Crystal, Symmetry, Case, Theory, Remark, Result
bare a-InGaZnO₄ surface, -, "C atom (in C5HF6O2; bonded to H and 2 C) of reacted hexafluoroacetylacetone (enol) (split into C5HF6O2 (on In and Zn) and H (on O)), adsorbed at a surface density of 0.86 × 10¹⁴ per cm²", r2SCAN ΔSCF on r2SCAN+rVV10 geometries, "its lab check passed, but had no case like this; one small patch, and a learned potential made the glass; other products may be lower", "core-level C 1s binding energy (from the vacuum level of the adsorbate-free surface, calibrated to one measured line) 290.98 eV"
elementary step CH₃CH* + * → CH₃C* + H* on Al₃Ta(110) with Al termination, -, -, harmonic transition-state theory on optB88-vdW//rev-vdW-DF2, the same calculation in rev-vdW-DF2 missed its lab check on barriers, "log10 of the forward rate constant in s⁻¹ (200 °C) 4.4; log10 of the forward rate constant in s⁻¹ (300 °C) 5.9; log10 of the forward rate constant in s⁻¹ (400 °C) 7.0; log10 of the backward rate constant in s⁻¹ (300 °C, per site at unit coverages) 10.1"
bare Ru(0001) surface, -, "reaction OctSH → C8H17S* + H* (by C-H scission; OctSH = 1-octanethiol), 1.57 nm² surface unit cell", rev-vdW-DF2//r2SCAN+rVV10, not checked against measurements, "reaction energy (from the separated reactants to the adsorbed products, with the surface annealed) -2.37 eV"
"amorphous SiO₂ after drying, with 1.4 free OH/nm² and exposed, strained Si centers", -, "O atom (bonded to H and C; accepting an H bond from O, donating an H bond to O) of intact adsorbed tBuCOOH, adsorbed at a surface density of 0.69 × 10¹⁴ per cm²", r2SCAN ΔSCF on r2SCAN+rVV10 geometries, "its lab check passed, but had no case like this; one small patch, and a learned potential made the glass; the surface is metastable, as it has a lower form; at best metastable, as a reacted form is lower", "core-level O 1s binding energy (from the vacuum level of the adsorbate-free surface, calibrated to one measured line) 539.96 eV; core-level O 1s binding-energy shift (relative to the substrate's own line) 1.79 eV; initial-state part of the O 1s shift (relative to the substrate's own line) 1.95 eV; final-state (screening) part of the O 1s shift (relative to the substrate's own line) -0.16 eV"
monoclinic HfO₂, "P2₁/c, #14", "gold on the hafnium site, total spin moment of 0 μB in the -1 charge state and 1 μB in the -2 charge state", DFT (r2SCAN), this method missed its lab check, transition level above valence band (-1/-2) 2.68 eV; transition level below conduction band (-1/-2) 1.90 eV
threefold-coordinated Ge atom bonded to three Si atoms near the interface of strain-relaxed Si₀.₇₅Ge₀.₂₅(001) with SiO₂, -, distance from interface 2 into the Si₀.₇₅Ge₀.₂₅: 0.6 Å, HISS, one site in one model; the same calculation in HSE06 failed its lab check on Si and SiC, transition level above valence band of Si0.75Ge0.25 (0/-1) 0.63 eV
amorphous form of In₂O₃, -, "O atom (bonded to 3 In at 1.99 to 2.11 Å), no defects, quench #3", r2SCAN with semicore states, such values missed their lab check; a learned potential made the glass, quadrupole coupling C_Q of ¹⁷O 5.04 MHz
polar orthorhombic (Pca21) ZrO2 with N on 3.12% of the anion sites and H on 3.12% of the anion sites, -, "stress-free Zr₃₂O₆₀N₂H₂ cell, monodomain, 1 = long axis, 3 = polarization direction with fluorite as the nonpolar reference", r2SCAN+rVV10, not checked against measurements, piezoelectric constant e33 -1.23 C/m²; piezoelectric constant e31 -1.46 C/m²; piezoelectric constant e32 -1.75 C/m²; piezoelectric constant e15 -0.21 C/m²; piezoelectric constant e24 0.66 C/m²
TiN(111) with a complete O monolayer at the would-be N positions and 1/3 ML of H bound to O, -, "N atom (in C8H27MoN4; bonded to H, 2 C and Mo; donating 2 H bonds to O; one of 3 alike) of reacted Mo(NMe2)4 (turned into C8H27MoN4 (with H3 from the slab, on O)), adsorbed at a surface density of 1.08 × 10¹⁴ per cm²", r2SCAN ΔSCF on r2SCAN+rVV10 geometries, "its lab check passed, but had no case like this; an idealized termination; other products may be lower", initial-state part of the N 1s shift (relative to the substrate's own line) 1.27 eV
rutile GeO₂, -, "molybdenum on the germanium site, under the most favourable growth conditions for the dopant, Δμ_Mo = -0.89 eV and Δμ_Ge = 0 eV relative to the elemental phases", r2SCAN with HSE06 band edges, not checked against measurements, formation energy with Fermi level at valence band top (charge +2) -2.74 eV; formation energy with Fermi level at valence band top (charge +1) -1.72 eV; formation energy with Fermi level at valence band top (charge 0) 1.04 eV; formation energy with Fermi level at valence band top (charge -1) 5.07 eV; formation energy with Fermi level in mid gap 0.16 eV
gas-phase dissociation Al(NMe2)3 → Al(NMe2)2 + NMe2, -, -, r2SCAN-D4//ωB97X-D3(BJ), not checked against measurements, bond dissociation energy at 0 K 3.63 eV
gas-phase dissociation Nb(NtBu)(OH) → Nb(NtBu) + OH, -, -, r2SCAN-D4//ωB97X-D3(BJ), not checked against measurements; a ground state's spin is unsure, bond dissociation energy at 0 K 4.74 eV